crystal  space group  method  remark  energy of formation [eV/atom]
InGa₂Al₃P₆  R3, rhombohedral  r²SCAN  -  -0.59
La₃Co₂Ni₄  C2/m, monoclinic  GGA-PBEsol  -  -0.17
ordered Al₀.₇₅Ga₀.₂₅Sb₀.₂₅As₀.₇₅  R3m, rhombohedral  PET-MAD-S 1.6 (machine-learned potential)  -  -0.46
Ag₂CdSiS₃Te  Cm, monoclinic  PET-OMat-S (machine-learned potential)  -  -0.37
SrCaTe4  P4/nbm  r²SCAN  -  -1.28
Hf2Ni2AlSb  I-42d  r²SCAN  -  -0.71
B₇N₄P₃  Cm, monoclinic  r²SCAN  doubtful: it includes the strain energy of another functional's geometry  -0.44
Sn₂Se₃ (tin sesquiselenide)  P-3m1, trigonal  rVV10  -  -0.37
ordered SnS₀.₅Se₁.₅  Pmn2₁, orthorhombic  PBEsol+D3  doubtful: it includes the strain energy of another functional's geometry  -0.39
ZrIrSi  Pnma, orthorhombic  SevenNet-0 (machine-learned potential)  -  -1.11
Zr₃Rh₂AuAl₃  P-62m, hexagonal  r²SCAN  -  -0.84
ordered NiGe₀.₂₅Si₀.₇₅  Pmn2₁, orthorhombic  GGA-PBEsol  -  -0.53
Co₄PtNi₂  R3m, rhombohedral  r²SCAN  -  0.04
Sc₅Pt₄Zn  P4/mmm, tetragonal  r²SCAN  -  -1.15
Ba2IrBiO6  P-1  HSE06  doubtful  -1.70
GaB3N3P  P3m1  PET-OMAD-S (machine-learned potential)  -  -0.46
W₂Mo₂Co  Cm, monoclinic  PET-OMat-S (machine-learned potential)  -  0.17
TiP₄  Cmmm, orthorhombic  r²SCAN  -  -0.37
ordered BeSn₀.₅Si₀.₅Sb₁.₅As₀.₅  P1, triclinic  r²SCAN  -  -0.04
MgP₄ (magnesium tetraphosphide)  P2₁/c, monoclinic  GGA-PBEsol  -  -0.32
CoAg₂Cu  Pmm2, orthorhombic  PET-OMat-S (machine-learned potential)  -  0.32
CsSnFBr2  P21/m  optB88-vdW  doubtful: it includes the strain energy of another functional's geometry  -2.06
RbLiSnCl6  P312  r²SCAN  -  -1.64
La₉Ga₄  I4/m, tetragonal  SevenNet-l3i5 (machine-learned potential)  -  -0.39